Simulation summary

Compound & Symmetry & Functional & Remark & Total magnetic moment per atom [μ_B/atom] \\
\hline
Cs$_{4}$SnS$_{4}$ & P$\bar{4}$3n & r²SCAN+rVV10 & - & 0.00 \\
GaGeH$_{3}$CO$_{3}$ & P$\bar{1}$ & r²SCAN+D4 & - & 0.00 \\
MnSc$_{3}$Zr$_{4}$N$_{8}$ & C222 & r2SCAN meta-GGA & - & 0.00 \\
GaVO$_{4}$ & Cmcm & r2SCAN meta-GGA & - & 0.00 \\
SrFeO$_{4}$ & Pnma & r2SCAN meta-GGA & - & 0.00 \\
MgBe$_{2}$S$_{3}$ & Cc & HSE06 hybrid DFT & - & 0.00 \\
HfGeO$_{4}$ & I$\bar{4}$ & r2SCAN meta-GGA & - & 0.00 \\
Sc$_{4}$Nb$_{4}$F$_{27}$ & I4/mmm & r2SCAN meta-GGA & the magnetic order is undecided & 0.00 \\
AgMg23Cd7InO32 & Cm & r²SCANh & - & 0.00 \\
Zn$_{2}$SnSe$_{4}$ & I$\bar{4}$ & r²SCAN+rVV10 & - & 0.00 \\
ZrPd$_{2}$Pt & Cmcm & r2SCAN meta-GGA & - & 0.00 \\
In$_{4}$Ga$_{5}$P$_{9}$ & I$\bar{4}$m2 & r2SCAN meta-GGA & - & 0.00 \\